DFT results

a complex of added chlorine and a trivalent carbon center (back-bonded to three Si) near the interface in Al2O3-covered 4H-SiC(0001) (d = 1.0 Å into 4H-SiC, interface 2: Al2O3/C-face 4H-SiC(000-1)) was studied in DFT (r2SCAN) (remark: one site in one model; the site was built around H, so may be tight; a lower structure may be missing; includes a wider rearrangement of the stack; involves a charge that breaks a bond of the interface's own; not checked against measurements), where its Cl binding energy Eb (free-atom reference, positive if bound, EF at 4H-SiC midgap) equals 3.74 eV.